Computed values

At the HSE12s+SOC level, a monoclinic AlB<sub>2</sub>P<sub>2</sub>As(100) slab (space group C2) (5.1 Å film) shows a calculated band gap of 0.70 eV.